First-principles data

trigonal RhPd (P3m1, no. 156), (11-20) slab, t_film = 6.8 Å by rev-vdW-DF2 → work function φ 4.98 eV
hexagonal V4InAlC2 (P-6m2, no. 187), (11-20) slab, t_film = 5.9 Å by HSE06 → work function φ 3.93 eV
hexagonal Hf3Au2CuAl3 (P-62m, no. 189), (10-10) slab, t_film = 17.5 Å by PBEsol → work function φ 4.13 eV
orthorhombic TiTaMo3 (Fmm2, no. 42), (0 1 0) slab, t_film = 4.5 Å by r2SCAN → work function φ 4.62 eV
tetragonal SrRuRhP2 (I-4m2, no. 119), (1 0 0) slab, t_film = 7.9 Å by HSE06 → work function φ 4.18 eV
rhombohedral Hf2PSe (R3m, no. 160), (11-20) slab, t_film = 7.2 Å by r2SCAN → work function φ 3.87 eV
tetragonal SrRhCoSi2 (I-4m2, no. 119), (1 0 0) slab, t_film = 4.0 Å by HISS → work function φ 3.81 eV
trigonal HfZrCN (P3m1, no. 156), (11-20) slab, t_film = 4.8 Å by r2SCAN → work function φ 3.40 eV
Mn5Fe2Ni3 (P4/mmm), (101) surface, 11.2 Å film by r2SCAN → work function φ 3.98 eV
TaNiSi (R-3m), (10-11) surface, 13.2 Å film by PBEsol → work function φ 4.81 eV
monoclinic La2Ni2Ga (C2/c, no. 15), (0 1 0) slab, t_film = 11.0 Å by PBEsol → work function φ 3.04 eV
monoclinic Ta2W4Mo (Cm, no. 8), (0 1 0) slab, t_film = 4.5 Å by r2SCAN → work function φ 4.60 eV